First-principles data

[transition-state theory on rev-vdW-DF2 on r2SCAN+rVV10 geometries] one S atom on free-standing monolayer h-BN, Stone–Wales defected, relaxed defect not equivalent on both faces, the upper face chosen by convention (remark: not checked against measurements; bonds of the sheet break open; new bonds form within the sheet; leaves out a step that changes one of the sheet's bonds; the atom heals the defect; only between two bound sites, not for getting free; rough, by a factor of ten or more; no tunnelling): log10 of the penetration rate constant in s⁻¹ from the landing site when arriving from above, 25 °C = -22.1, log10 of the penetration rate constant in s⁻¹ from the landing site when arriving from above, 400 °C = -2.9
[transition-state theory on HSE06-D3(BJ) on r2SCAN+rVV10 geometries] one F atom on free-standing monolayer h-BN with a four-atom hole (one N and its three neighbours) (remark: not checked against measurements; bonds of the sheet break open; a lower site may be missing; only between two bound sites, not for getting free; leaving the opening costs more; rough, by a factor of ten or more; no tunnelling): common logarithm of the rate per second of passage over the barrier through the sheet, from where it lands, at 25 °C = 1.3, common logarithm of the rate per second of passage over the barrier through the sheet, from where it lands, at 400 °C = 7.6
[transition-state theory on HSE06-D3(BJ) on r2SCAN+rVV10 geometries] one O2 molecule on free-standing monolayer h-BN with a four-atom hole (one N and its three neighbours) whose 6 rim atoms each carry one H (remark: not checked against measurements; rough, by a factor of ten or more; no tunnelling): decadic logarithm of the sheet penetration rate (s⁻¹ per opening, from free gas at 1 bar, 25 °C) = -14.6, decadic logarithm of the sheet penetration rate (s⁻¹ per opening, from free gas at 1 bar, 400 °C) = -3.6
[transition-state theory on r2SCAN+rVV10] one Si atom on suspended 1H-WSe2 monolayer with a closest-spaced top–bottom pair of Se vacancies (remark: not checked against measurements; bonds of the sheet break open; only between two bound sites, not for getting free; leaving the opening costs more; rough, by a factor of ten or more; no tunnelling): common logarithm of the rate per second of passage over the barrier through the sheet, from where it lands, at 25 °C = -17.0, log10 k₀ (s⁻¹) for barrier crossing through the sheet from the landing site at 25 °C = 12.9, common logarithm of the rate per second of passage over the barrier through the sheet, from where it lands, at 400 °C = -0.3, log10 k₀ (s⁻¹) for barrier crossing through the sheet from the landing site at 400 °C = 12.9